Mg₂ZnAl₂ [#127] / r2SCAN / average Bader volume per Mg atom 7.5 Å3 / average Bader volume per Zn atom 28.4 Å3 / average Bader volume per Al atom 26.1 Å3
Sc₃Zr [#194] / r2SCAN / average Bader volume per Sc atom 17.5 Å3 / average Bader volume per Zr atom 44.7 Å3